Within LAK ΔSCF on r2SCAN geometries, a Ga atom (neighbours O at 1.85, 1.88, 1.95, 1.98 and 2.15 Å; nearest metal Zn at 3.03 Å) in amorphous InGaZnO4 of low density (5.24 g/cm³) (defect-free, quenched sample 2) (remark: not checked against measurements; a learned potential made the glass) is found to have a Ga 2p XPS binding energy shift vs. the mean over Ga atoms in the defect-free film of -0.15 eV.

Within HSE06 ΔSCF on r2SCAN geometries, Pb at the Ga position in β-Ga2O3 (No. 12) (charge +1, on the Ga site with 6 O at 1.94 to 2.07 Å, atom: Ga with 4 O at 1.82 to 1.86 Å, 3.4 Å from the defect) (remark: such values missed their lab check, which had only other elements) is found to have a ΔE_B(Ga 2p) relative to the same site in the perfect lattice of 0.45 eV and a Ga 2p core-level binding energy shift relative to the average over Ga sites in the perfect crystal of 0.49 eV.